We ran HSE12s on Al5N2P2Sb in R3m (+1.5% [11-20] uniaxial strain) (remark: doubtful) and found that its density of states within about 0.2 eV of the Fermi energy is 0.143 states/eV per atom.

We ran SG4 on MnGaSi in I4/mmm (ε_biax = +1% in the (001) plane) and found that its density of states within about 0.2 eV of the Fermi energy is 0.641 states/eV per atom, its E_strained − E_unstrained is 2.211 meV per atom and its direction-averaged in-plane stress σip (positive for tension) is 2.907 GPa.

When V2Pt3Ir3 in P-6m2 is calculated with DFT (r2SCAN), the density of states within about 0.2 eV of the Fermi energy is 0.788 states/eV per atom.

We ran r2SCAN+D3(BJ)-ATM on SrCuSi in P6_3/mmc and found that its density of states within about 0.2 eV of the Fermi energy is 0.645 states/eV per atom.

We ran DFT (PBEsol) on TaRuCoMg in F-43m (at the lattice parameters of TaRuCoZn) and found that its density of states within about 0.2 eV of the Fermi energy is 0.173 states/eV per atom, its Fermi velocity averaged over the Fermi surface is 3.981 10⁵ m/s, its maximum site-projected spin moment is 0.000 Bohr magnetons and its ħω_p (directional average) is 2.155 eV.

We ran DFT (r2SCAN) on BaAg2Si2 in I4/mmm (ε_biax = +1% in the (110) plane) and found that its density of states within about 0.2 eV of the Fermi energy is 0.350 states/eV per atom, its E_strained − E_unstrained is 1.730 meV per atom and its direction-averaged in-plane stress σip (positive for tension) is 1.277 GPa.

When MgLaAgIn in F-43m is calculated with DFT-LDA, the density of states within about 0.2 eV of the Fermi energy is 0.431 states/eV per atom, the Fermi velocity averaged over the Fermi surface is 6.404 10⁵ m/s, the G_Hill is 20.55 GPa, the VRH Young's modulus is 55.89 GPa, the c11 is 87.18 GPa and the c12 is 56.12 GPa.

When Y4AgAl3 in Pmmm is calculated with SOGGA, the density of states within about 0.2 eV of the Fermi energy is 0.644 states/eV per atom.

We ran DFT (PBEsol) on Pd2In3 in P-3m1 (+1.2% uniaxial strain along [0001]) and found that its density of states within about 0.2 eV of the Fermi energy is 0.293 states/eV per atom and its uniaxial stress σ (positive in tension) is 1.578 GPa.

When Sn5GeSi3C in Cm is calculated with DFT (PBEsol), the density of states within about 0.2 eV of the Fermi energy is 0.068 states/eV per atom.

When ordered Nb0.5Ta0.5W0.5Mo0.5 in Cmm2 is calculated with SG4, the density of states within about 0.2 eV of the Fermi energy is 0.686 states/eV per atom, the Fermi velocity averaged over the Fermi surface is 5.871 10⁵ m/s, the ħω_p (directional average) is 7.395 eV and the directionally averaged resistivity–mean free path product is 7.159 10⁻¹⁶ Ω m².

When Fe4HfSi3 in P4/mmm (ε_biax = -3% in the (001) plane) is calculated with DFT (PBEsol) (remark: doubtful: the average over energy may be far from the value at the Fermi level itself, and can even change the other way), the density of states within about 0.2 eV of the Fermi energy is 0.367 states/eV per atom.